DFT results

SrFe3Ge2 in P63/mmc | r²SCAN | average Bader volume of Sr: 19.8 Å³ | average Bader volume of Fe: 13.8 Å³ | average Bader volume of Ge: 22.5 Å³
ScNb6Sn6 in P6/mmm | r²SCAN | average Bader volume of Sc: 13.3 Å³ | average Bader volume of Nb: 17.3 Å³ | average Bader volume of Sn: 26.4 Å³
ScInCrF6 in C2 | r²SCAN+U | average Bader volume of Sc: 8.3 Å³ | average Bader volume of In: 31.4 Å³ | average Bader volume of Cr: 11.5 Å³ | average Bader volume of F: 17.0 Å³
Sr5Co2F16 in Ccce | r²SCAN+U | average Bader volume of Sr: 16.6 Å³ | average Bader volume of Co: 7.1 Å³ | average Bader volume of F: 14.6 Å³
Gd(HF)(BF4)2F in P21/m | r²SCAN | average Bader volume of Gd: 13.6 Å³ | average Bader volume of B: 1.0 Å³ | average Bader volume of H: 0.9 Å³ | average Bader volume of F: 14.4 Å³
Cs3AmO2Cl4 in C2/c | r²SCAN+rVV10 | average Bader volume of Cs: 37.5 Å³ | average Bader volume of Am: 16.7 Å³ | average Bader volume of O: 17.2 Å³ | average Bader volume of Cl: 35.2 Å³
Zr4Ir12B15 in P-1 | r²SCAN | average Bader volume of Zr: 11.2 Å³ | average Bader volume of Ir: 16.5 Å³ | average Bader volume of B: 7.0 Å³
Ba4PtCu3 in Pmm2 | r²SCAN | average Bader volume of Ba: 32.9 Å³ | average Bader volume of Pt: 35.0 Å³ | average Bader volume of Cu: 29.7 Å³
Ni8RhS8 in Fm-3m | r²SCAN | average Bader volume of Ni: 11.0 Å³ | average Bader volume of Rh: 15.1 Å³ | average Bader volume of S: 18.3 Å³
CaAl7 in Fm-3m | r²SCAN | average Bader volume of Ca: 12.2 Å³ | average Bader volume of Al: 18.7 Å³
Y11Mg9Cu4 in Cmmm | r²SCAN | average Bader volume of Y: 21.6 Å³ | average Bader volume of Mg: 24.0 Å³ | average Bader volume of Cu: 35.3 Å³
W3Ir5 in Cmmm | r²SCAN | average Bader volume of W: 12.7 Å³ | average Bader volume of Ir: 15.9 Å³
HfFe3B2 in P6/mmm | r²SCAN | average Bader volume of Hf: 12.4 Å³ | average Bader volume of Fe: 10.8 Å³ | average Bader volume of B: 9.1 Å³
Ca2Pt in Fm-3m | r²SCAN | average Bader volume of Ca: 16.4 Å³ | average Bader volume of Pt: 50.6 Å³
Ca2ScGaS5 in Cmc21 | r²SCAN | average Bader volume of Ca: 13.7 Å³ | average Bader volume of Sc: 10.1 Å³ | average Bader volume of Ga: 11.7 Å³ | average Bader volume of S: 28.1 Å³
BaAu2F12 in P-43m | r²SCAN | average Bader volume of Ba: 27.2 Å³ | average Bader volume of Au: 11.5 Å³ | average Bader volume of F: 15.8 Å³